First-principles data

At the r²SCAN level, ScTaRh2 in P4/mmm shows a mean Bader charge (Sc) of 1.54 e, a mean Bader charge (Ta) of 1.20 e and a mean Bader charge (Rh) of -1.37 e. At the r2SCAN+rVV10 level, C2H6CsF2Ga in C2/c shows a formation energy of -1.0 eV/atom. According to r2SCAN+U, Ti5TaO12 in C2/m has a volume of 11 Å³/atom. According to r²SCAN, Fe2RhPt2 in C2/m has a mean Bader charge (Fe) of 0.80 e, a mean Bader charge (Rh) of -0.20 e and a mean Bader charge (Pt) of -0.69 e.